Relaxed structures from a DFT study of B2H6 adsorbed on a free monolayer of h-BN

They can include metastable forms and reference structures, such as a clean host or a free molecule. Learned potentials proposed many of the starting structures, and made any amorphous part.

A slab (B27H6N25), relaxed in r2SCAN+rVV10 with the first atom held:
58
Lattice="12.5026 0 0 -6.2513 10.8276 0 0 0 21" pbc="T T F"
B 0 1.444 5.028
N 1.251 0.721 5.012
N 3.751 0.721 4.997
N 6.252 0.722 5.018
N 8.753 0.722 5.033
N 11.253 0.722 5.032
B 2.5 1.445 5.006
B 5.003 1.444 5.013
B 7.503 1.444 5.029
B 10.003 1.444 5.035
N 0.001 2.887 5.031
N 2.501 2.887 5.016
N 5.002 2.887 5.024
N 7.502 2.887 5.033
N 10.003 2.887 5.037
B -1.25 3.609 5.035
B 1.251 3.609 5.027
B 3.752 3.609 5.024
B 6.252 3.609 5.032
B 8.753 3.609 5.036
N -1.249 5.053 5.033
N 1.251 5.053 5.03
N 3.752 5.052 5.031
N 6.252 5.053 5.034
N 8.753 5.053 5.034
B -2.5 5.774 5.03
B 0.001 5.774 5.03
B 2.501 5.774 5.031
B 5.002 5.774 5.033
B 7.502 5.774 5.033
N -2.5 7.218 5.019
N 0.001 7.218 5.026
N 2.501 7.218 5.031
N 5.002 7.218 5.032
N 7.503 7.218 5.026
B -3.75 7.938 5.015
B -1.249 7.939 5.015
B 1.251 7.94 5.028
B 3.752 7.94 5.032
B 6.252 7.94 5.026
N -3.75 9.384 4.998
N -1.249 9.383 5
N 1.251 9.384 5.026
N 3.752 9.384 5.032
N 6.252 9.384 5.018
B -5.002 10.106 5.007
B -2.498 10.104 4.985
B 0.002 10.106 5.015
B 2.502 10.106 5.031
B 5.002 10.106 5.029
H -3.26 10.542 7.393
H 2.724 1.543 8.245
H -4.972 9.857 8.253
B 3.336 0.529 8.358
B -3.788 9.838 8.363
H 4.522 0.52 8.457
H -3.183 8.819 8.465
H -3.432 10.647 9.339

A slab (B27H6N25), relaxed in r2SCAN+rVV10 with the first atom held:
58
Lattice="12.5026 0 0 -6.2513 10.8276 0 0 0 21" pbc="T T F"
B 0 1.444 5.028
N 1.25 0.722 5.037
N 3.751 0.722 5.039
N 6.251 0.722 5.022
N 8.752 0.722 5.015
N 11.252 0.722 5.018
B 2.5 1.444 5.04
B 5.001 1.444 5.032
B 7.5 1.442 5.009
B 10.003 1.442 5.007
N 0 2.888 5.028
N 2.5 2.887 5.042
N 5.001 2.887 5.033
N 7.502 2.887 5
N 10.001 2.887 4.998
B -1.249 3.61 5.018
B 1.25 3.609 5.039
B 3.751 3.609 5.041
B 6.25 3.61 5.021
B 8.752 3.612 4.99
N -1.25 5.053 5.024
N 1.25 5.053 5.041
N 3.751 5.053 5.042
N 6.251 5.053 5.026
N 8.752 5.053 5.006
B -2.5 5.775 5.022
B 0 5.775 5.036
B 2.5 5.775 5.043
B 5.001 5.775 5.038
B 7.501 5.775 5.023
N -2.501 7.218 5.033
N 0 7.218 5.04
N 2.5 7.218 5.043
N 5.001 7.218 5.04
N 7.501 7.218 5.034
B -3.751 7.94 5.036
B -1.25 7.94 5.039
B 1.25 7.94 5.041
B 3.751 7.94 5.041
B 6.251 7.94 5.038
N -3.751 9.384 5.039
N -1.25 9.384 5.039
N 1.25 9.384 5.036
N 3.751 9.384 5.035
N 6.251 9.384 5.037
B -5.001 10.106 5.038
B -2.501 10.106 5.04
B 0 10.106 5.034
B 2.5 10.105 5.03
B 5.001 10.106 5.031
H 8.75 2.597 7.396
H 7.297 3.688 8.33
H 10.176 3.738 8.314
H 7.306 1.611 8.409
H 10.24 1.662 8.391
B 7.879 2.652 8.372
B 9.631 2.683 8.361
H 8.76 2.684 9.349

A slab (B27H6N25), relaxed in r2SCAN+rVV10 with the first atom held:
58
Lattice="12.5026 0 0 -6.2513 10.8276 0 0 0 21" pbc="T T F"
B 0 1.444 5.028
N 1.25 0.722 5.022
N 3.751 0.722 5
N 6.251 0.721 4.992
N 8.752 0.722 5.017
N 11.252 0.722 5.029
B 2.5 1.444 5.015
B 5 1.446 4.995
B 7.503 1.445 5.011
B 10.002 1.444 5.027
N 0 2.888 5.029
N 2.501 2.887 5.019
N 5.001 2.888 5.002
N 7.502 2.887 5.02
N 10.002 2.887 5.031
B -1.25 3.609 5.032
B 1.25 3.609 5.026
B 3.751 3.609 5.015
B 6.251 3.609 5.017
B 8.752 3.609 5.03
N -1.25 5.053 5.032
N 1.25 5.053 5.027
N 3.751 5.053 5.023
N 6.252 5.053 5.026
N 8.752 5.053 5.032
B -2.5 5.775 5.031
B 0 5.774 5.027
B 2.501 5.775 5.026
B 5.001 5.775 5.026
B 7.502 5.775 5.031
N -2.5 7.219 5.025
N 0 7.219 5.019
N 2.501 7.218 5.024
N 5.001 7.219 5.029
N 7.502 7.219 5.03
B -3.751 7.94 5.024
B -1.25 7.939 5.016
B 1.251 7.94 5.015
B 3.751 7.94 5.026
B 6.252 7.94 5.03
N -3.751 9.384 5.014
N -1.25 9.385 5
N 1.251 9.384 5.002
N 3.751 9.384 5.025
N 6.252 9.384 5.029
B -5.001 10.106 5.023
B -2.502 10.106 5.001
B 0.002 10.105 4.987
B 2.501 10.106 5.015
B 5.001 10.106 5.029
H -0.949 10.621 7.411
H 5.523 1.715 8.058
H 7.056 0.329 8.289
B 5.899 0.603 8.252
H -2.695 10.444 8.437
B -1.54 10.164 8.486
H -1.171 9.049 8.675
H 5.315 0.135 9.338

A slab (B27H6N25), relaxed in r2SCAN+rVV10 with the first atom held:
58
Lattice="12.5026 0 0 -6.2513 10.8276 0 0 0 21" pbc="T T F"
B 0 1.444 5.028
N 1.25 0.723 5.037
N 3.751 0.723 5.043
N 6.251 0.723 5.042
N 8.752 0.723 5.036
N 11.252 0.723 5.032
B 2.501 1.445 5.038
B 5.001 1.445 5.043
B 7.502 1.445 5.039
B 10.002 1.445 5.027
N 0 2.889 5.01
N 2.501 2.889 5.029
N 5.001 2.889 5.043
N 7.502 2.889 5.038
N 10.002 2.889 5.013
B -1.252 3.609 5.001
B 1.251 3.61 5.012
B 3.751 3.611 5.038
B 6.251 3.611 5.043
B 8.752 3.611 5.027
N -1.25 5.054 5.002
N 1.25 5.054 5.012
N 3.751 5.054 5.037
N 6.251 5.054 5.044
N 8.752 5.054 5.029
B -2.502 5.777 5.022
B 0.001 5.778 5.004
B 2.501 5.777 5.028
B 5.001 5.776 5.043
B 7.502 5.776 5.041
N -2.5 7.22 5.031
N 0 7.22 5.015
N 2.501 7.22 5.032
N 5.001 7.22 5.044
N 7.502 7.22 5.044
B -3.751 7.942 5.042
B -1.25 7.942 5.029
B 1.25 7.942 5.028
B 3.751 7.942 5.04
B 6.251 7.942 5.046
N -3.751 9.385 5.045
N -1.25 9.385 5.038
N 1.25 9.385 5.036
N 3.751 9.385 5.04
N 6.251 9.385 5.045
B -5.001 10.107 5.044
B -2.501 10.107 5.043
B 0 10.107 5.039
B 2.501 10.107 5.038
B 5.001 10.107 5.04
H -0.137 4.298 7.442
H -2.058 4.359 8.127
H -0.873 6.067 8.133
B -0.998 4.888 8.237
B 0.416 3.905 8.562
H 0.288 2.727 8.659
H 1.477 4.433 8.665
H -0.437 4.498 9.366
